DFT results

Within HSE, Ga on Si's site next to Sn on Si's site in α-quartz SiO2 (P3221) (charge 0, spin 1/2, about C1 symmetry, nucleus: O with 1 Si at 1.59 Å and 1 Ga at 1.75 Å, 2.78 Å from the atom with the most spin) is found to have an isotropic ¹⁷O HFCC of -0.40 MHz, an electron–nuclear dipolar coupling constant T for ¹⁷O (A∥ = A_iso + 2T) of -4.38 MHz, an oxygen-17 quadrupole coupling constant (QCC) of -5.37 MHz, an EFG asymmetry parameter η of 0.40, an atomic spin population (Voronoi partitioning) of 0.022 electrons and a site-projected net spin of p character (PAW sphere) of 0.020 electrons.

A Ru substitutional on Ti (RuTi) in antiferrodistortive TiSrO3 (charge -1, spin 1/2, about C4h symmetry, nucleus: O with 2 Ti at 1.94 to 1.98 Å and 2 Sr at 2.66 to 2.69 Å, 4.26 Å from the atom with the most spin, mean of 4 alike) was studied in r2SCAN on HSE06 geometries (remark: some of the distortion may be the host's own; in a test radical the isotropic part was over 25% off the all-electron value), where its isotropic ¹⁷O HFCC equals -0.87 MHz and its electron–nuclear dipolar coupling constant T for ¹⁷O (A∥ = A_iso + 2T) equals -0.73 MHz.

Within r2SCAN on HSE06 geometries, a Cu substitutional on La (CuLa) in hexagonal La2O3 (charge -1, spin 1/2, about Cs symmetry, nucleus: O with 1 Cu at 2.05 Å and 3 La at 2.35 to 2.38 Å, 2.05 Å from the atom with the most spin) (remark: in a test radical the isotropic part was over 25% off the all-electron value) is found to have an isotropic ¹⁷O HFCC of -47.5 MHz and an electron–nuclear dipolar coupling constant T for ¹⁷O (A∥ = A_iso + 2T) of -17.2 MHz.

The B–Na complex (BMg–NaMg) in MgO (Fm-3m) (charge -1, spin 1/2, about Cs symmetry, nucleus: O with 1 B at 1.52 Å, 4 Mg at 2.08 to 2.44 Å and 1 Na at 2.19 Å, 1.52 Å from the atom with the most spin, mean of 2 alike) was studied in r2SCAN on HSE06 geometries (remark: in a test radical the isotropic part was over 25% off the all-electron value), where its isotropic ¹⁷O HFCC equals -67.6 MHz and its electron–nuclear dipolar coupling constant T for ¹⁷O (A∥ = A_iso + 2T) equals -5.85 MHz.

A S substitutional on O (SO) in β-Ga2O3 (C2/m) (charge +1, spin 1/2, on the O site with 3 Ga at a mean 1.91 Å, about C1 symmetry, nucleus: O with 3 Ga at 1.87 to 2.06 Å, 2.54 Å from the atom with the most spin) was studied in r2SCAN on HSE06 geometries (remark: this charge is never the stable one; in a test radical the isotropic part was over 25% off the all-electron value), where its isotropic ¹⁷O HFCC equals -80.8 MHz and its electron–nuclear dipolar coupling constant T for ¹⁷O (A∥ = A_iso + 2T) equals -42.3 MHz.

Within HSE, a Rh substitutional on Al (RhAl) in sapphire (Al2O3) (charge +1, spin 1/2, about C1 symmetry, nucleus: O with 3 Al at 1.86 to 2.01 Å and 1 Rh at 1.94 Å, 1.94 Å from the atom with the most spin) is found to have an isotropic ¹⁷O HFCC of -7.45 MHz, an electron–nuclear dipolar coupling constant T for ¹⁷O (A∥ = A_iso + 2T) of -12.2 MHz, an oxygen-17 quadrupole coupling constant (QCC) of -4.90 MHz, an EFG asymmetry parameter η of 0.48, an atomic spin population (Voronoi partitioning) of 0.062 electrons and a l = 0 projected spin population in the atom's PAW sphere of 0.001 electrons.

Within HSE, the N–Cu complex (N_O–Cu_i) in monoclinic HfO2 (charge -1, spin 1/2, on the O site with 4 Hf at a mean 2.20 Å, about C1 symmetry, nucleus: O with 4 Hf at 2.11 to 2.29 Å, 2.87 Å from the atom with the most spin) (remark: this charge is never the stable one) is found to have an isotropic ¹⁷O HFCC of -16.4 MHz, an electron–nuclear dipolar coupling constant T for ¹⁷O (A∥ = A_iso + 2T) of -7.82 MHz, an oxygen-17 quadrupole coupling constant (QCC) of -0.46 MHz, an EFG asymmetry parameter η of 0.16, an atomic spin population (Voronoi partitioning) of 0.069 electrons and a l = 0 projected spin population in the atom's PAW sphere of 0.002 electrons.

Within r2SCAN on HSE06 geometries, a Ni substitutional on Hf (NiHf) in hafnon (HfSiO4) (charge 0, spin 1, about C1 symmetry, nucleus: O with 1 Si at 1.62 Å, 1 Ni at 2.12 Å and 1 Hf at 2.17 Å, 2.12 Å from the atom with the most spin) (remark: in a test radical the isotropic part was over 25% off the all-electron value) is found to have an isotropic ¹⁷O HFCC of -23.7 MHz and an electron–nuclear dipolar coupling constant T for ¹⁷O (A∥ = A_iso + 2T) of -3.57 MHz.

The Ag–vacancy complex (AgZn–VZn) in wurtzite ZnO (charge 0, spin 1/2, about Cs symmetry, nucleus: O with 4 Zn at 1.98 Å, 2.98 Å from the atom with the most spin) was studied in DD-PBE0 on HSE06 geometries, where its isotropic ¹⁷O HFCC equals -4.17 MHz, its electron–nuclear dipolar coupling constant T for ¹⁷O (A∥ = A_iso + 2T) equals -6.14 MHz and its atomic spin population (Voronoi partitioning) equals 0.033 electrons.

Within PBEsol on HSE06 geometries, La on Zr's site next to Ti on Zr's site in monoclinic ZrO2 (P21/c) (charge 0, spin 1/2, about C1 symmetry, nucleus: O with 1 Ti at 1.89 Å, 1 Zr at 2.14 Å, 1 O at 2.16 Å and 1 La at 2.50 Å, 2.16 Å from the atom with the most spin) (remark: a lower, rearranged state exists) is found to have an isotropic ¹⁷O HFCC of -36.8 MHz, an electron–nuclear dipolar coupling constant T for ¹⁷O (A∥ = A_iso + 2T) of -49.6 MHz, an oxygen-17 quadrupole coupling constant (QCC) of -4.53 MHz and an atomic spin population (Voronoi partitioning) of 0.320 electrons.

The Al–H complex (Al_Ti–H_i) in rutile TiO2 (charge -1, spin 1/2, about C1 symmetry, nucleus: O with 3 Ti at 1.87 to 2.03 Å, 2.03 Å from the atom with the most spin, the higher in isotropic coupling's size of 2 such) was studied in DD-PBE0 on HSE06 geometries, where its isotropic ¹⁷O HFCC equals 5.16 MHz, its electron–nuclear dipolar coupling constant T for ¹⁷O (A∥ = A_iso + 2T) equals -2.39 MHz, its oxygen-17 quadrupole coupling constant (QCC) equals 1.25 MHz and its atomic spin population (Voronoi partitioning) equals 0.013 electrons.

Ga on Hf's site next to N on O's site in HfZrO4 (Pc) (polar orthorhombic phase, Hf and Zr in alternate (001) planes, charge +1, spin 1/2, on the O site with 2 Hf and 1 Zr at a mean 2.11 Å, about C1 symmetry, nucleus: O with 1 Hf at 2.11 Å, 2 Zr at 2.11 to 2.23 Å and 1 Ga at 2.15 Å, 2.97 Å from the atom with the most spin) was studied in r2SCAN on HSE06 geometries (remark: in a test radical the isotropic part was over 25% off the all-electron value), where its isotropic ¹⁷O HFCC equals -2.44 MHz and its electron–nuclear dipolar coupling constant T for ¹⁷O (A∥ = A_iso + 2T) equals -1.21 MHz.

The Ca–Ge complex (CaY–GeY) in cubic Y2O3 (Ia-3) (charge +1, spin 1/2, on the Y site with 6 O at a mean 2.28 Å and the Y site with 6 O at a mean 2.28 Å, about C1 symmetry, nucleus: O with 1 Ge at 1.81 Å and 3 Y at 2.46 to 2.68 Å, 2.76 Å from the atom with the most spin) was studied in r2SCAN on HSE06 geometries (remark: in a test radical the isotropic part was over 25% off the all-electron value), where its isotropic ¹⁷O HFCC equals -10.0 MHz and its electron–nuclear dipolar coupling constant T for ¹⁷O (A∥ = A_iso + 2T) equals -11.6 MHz.

Ru on Sn's site in rutile SnO2 (P42/mnm) (charge +1, spin 3/2, about D2h symmetry, nucleus: O with 1 Ru at 1.95 Å and 2 Sn at 2.11 to 2.13 Å, 1.95 Å from the atom with the most spin, mean of 4 alike) was studied in r2SCAN on HSE06 geometries (remark: in a test radical the isotropic part was over 25% off the all-electron value), where its isotropic ¹⁷O HFCC equals -6.44 MHz and its electron–nuclear dipolar coupling constant T for ¹⁷O (A∥ = A_iso + 2T) equals -5.15 MHz.

The As–As complex (AsGe–AsGe) in rutile GeO2 (P4_2/mnm) (charge +1, spin 1/2, about C2v symmetry, nucleus: O with 2 Ge at 1.87 to 1.88 Å and 1 As at 1.94 Å, 1.94 Å from the atom with the most spin, mean of 2 alike) was studied in HSE (remark: this charge is never the stable one), where its isotropic ¹⁷O HFCC equals -116 MHz, its electron–nuclear dipolar coupling constant T for ¹⁷O (A∥ = A_iso + 2T) equals -11.6 MHz, its oxygen-17 quadrupole coupling constant (QCC) equals 8.30 MHz, its EFG asymmetry parameter η equals 0.25, its atomic spin population (Voronoi partitioning) equals 0.075 electrons and its l = 0 projected spin population in the atom's PAW sphere equals 0.013 electrons.

Within PBEsol on HSE06 geometries, the F–P complex (FO–PSi) in zircon-type ZrSiO4 (charge +1, spin 1/2, about Cs symmetry, nucleus: O with 1 P at 1.54 Å and 2 Zr at 2.22 to 2.41 Å, 1.54 Å from the atom with the most spin, mean of 2 alike) (remark: this charge is never the stable one) is found to have an isotropic ¹⁷O HFCC of -34.2 MHz, an electron–nuclear dipolar coupling constant T for ¹⁷O (A∥ = A_iso + 2T) of -14.9 MHz, an oxygen-17 quadrupole coupling constant (QCC) of -4.83 MHz and an atomic spin population (Voronoi partitioning) of 0.088 electrons.

A Mn substitutional on Ga (MnGa) in ZnGaInO4 (P2/m) (Ga and Zn ordered in rows, charge -1, spin 5/2, about Cs symmetry, nucleus: O with 2 Zn at 1.93 Å, 1 Ga at 2.01 Å and 1 Mn at 2.06 Å, 2.06 Å from the atom with the most spin) was studied in HSE, where its isotropic ¹⁷O HFCC equals -7.55 MHz, its electron–nuclear dipolar coupling constant T for ¹⁷O (A∥ = A_iso + 2T) equals -0.94 MHz, its oxygen-17 quadrupole coupling constant (QCC) equals 1.24 MHz, its EFG asymmetry parameter η equals 0.35, its atomic spin population (Voronoi partitioning) equals 0.068 electrons and its l = 0 projected spin population in the atom's PAW sphere equals 0.004 electrons.